SnGe$_4$Si in Cm, no. 8, (010)-oriented surface, 4.1 Å film, hydrogen-capped
functional: MACE-MPA-0 (machine-learned potential)
surface energy relative to the bulk and H2 molecules: 0.238 J/m²

Fe$_6$SiGe$_2$ in P$\bar{6}$2m, no. 189, (10$\bar{1}$0)-oriented surface, 16.7 Å film
functional: HSE06
work function: 4.5 eV

Ti2TaMoAl8 in Pmm2, Fe substituting for Al (site 3 of 8), 1 in 16
functional: r2SCAN
remark: doubtful: it includes the strain energy of another functional's geometry
substitution energy: 0.3 eV

WK$_3$O$_3$F$_3$ in R3, no. 146, Ba$_{K}$ (site 2 of 3), 1 in 12
functional: LDA
net spin moment of the cell: 0.994 μB
largest spin moment on one atom: 0.192 μB

Ca$_2$Cu$_2$Ga intermetallic in Immm, no. 71, (100)-oriented surface, 4.2 Å film
functional: r2SCAN
work function: 2.9 eV

SrAuAg intermetallic in Pnma, no. 62, (110)-oriented surface, 4.0 Å film
functional: PET-OMat-S (machine-learned potential)
surface energy: 0.7 J/m2

HBiSe$_2$O$_6$ in Cmc2$_1$, no. 36
functional: HSE06+D3(BJ)
remark: doubtful
hole mass (harmonic mean over directions): 2.608 m_e

H$_2$HgNCl in Pmma, no. 51, isolated sheet, 2 layers
functional: SCAN+rVV10
theoretical band gap: 1.6 eV

ScAu$_5$ intermetallic in P$\bar{6}$2m, no. 189
functional: PET-OMAD-S (machine-learned potential)
lowest optical phonon at the zone centre (negative if imaginary): 53.41 cm⁻¹

Hf2CoN2 in I4/mmm, (001) surface, 11.6 Å film
functional: HSE06
remark: doubtful: the cells may be in different spin or electronic states, so their differences needn't come from the stated change
work function: 2.5 eV

Ga2AlAsSb2 in Pm, neutral Ga vacancy (site 4 of 4), 24-atom cell
functional: r2SCAN
theoretical widest gap near the Fermi level: 0.238 eV
theoretical gap between filled and empty levels: 0.000 eV

CeSi2 in I41/amd
functional: N12-SX
density of states within about 0.2 eV of the Fermi level: 0.716 states/eV per atom

GaAl2N2P in P3m1, (11-20) surface, 6.7 Å film
functional: HSE06
theoretical smallest direct gap: 1.864 eV

WRh$_3$ intermetallic in Pmmn, no. 59, (001)-oriented surface, 4.7 Å film
functional: HSE06
density of states within about 0.2 eV of the Fermi level: 0.897 states/eV per atom

scandium manganese germanide (ScMnGe) in P31m, no. 157, Sc$_{Mn}^{×}$, 27-atom cell
functional: HSE12s
density of states within about 0.4 eV of the Fermi level: 0.346 states/eV per atom
spin polarisation near the Fermi level: -75.11 %
net spin moment of the cell: 29.59 μB
largest spin moment on one atom: 4.275 μB

Ta2HfVC3 in P1
functional: PBEsol+DMFT
largest lasting moment of a d shell in the paramagnet: 0.232 μB
largest instantaneous moment of a d shell: 1.798 μB
mass enhancement of the quasiparticles: 1.150

silver thioaluminate in No. 156, Bi replacing Al, on 1 of 9 sublattice sites
functional: r²SCAN+rVV10
substitution energy: 2.9 eV

NiAs-type AlP in P63/mmc, Sb substituting for Al, 1 in 18
functional: r2SCAN
lattice constant a: 3.602 Å
lattice constant c: 5.808 Å
mean distance from the doped site to its 6 nearest neighbours: 2.632 Å
change in volume per atom: 2.393 %

RuRh$_4$ intermetallic in R$\bar{3}$m, no. 166, (10$\bar{1}$1)-oriented surface, 9.2 Å film
functional: OFR2
remark: doubtful: it includes the strain energy of another functional's geometry
surface energy: 2.8 J/m2

NbHfBa2O6 in No. 225
functional: MACE-MPA-0 (machine-learned potential)
bulk modulus: 154 GPa

Ba2In2O5 in Ima2, Cd substituting for In (6-fold site), 1 in 8
functional: vdW-DF-C09
remark: doubtful: it includes the strain energy of another functional's geometry
substitution energy: 2.3 eV

ordered Cd$_{0.375}$Zn$_{0.625}$S$_{0.625}$Se$_{0.375}$ in Pm, no. 6, Mg$_{Zn}$ (site 3 of 5), 1 in 10
functional: PBE0-1/3
theoretical widest gap near the Fermi level: 3.419 eV
theoretical gap between filled and empty levels: 3.419 eV

GaAlInAs$_2$Sb in P1, no. 1
functional: LDA
remark: doubtful: it includes the strain energy of another functional's geometry
energy of mixing from InAl2As2Sb and InGa2As2Sb in the Cm structure: 2.104 meV/atom

rock-salt CeO
functional: GAM
theoretical band gap: 0.0 eV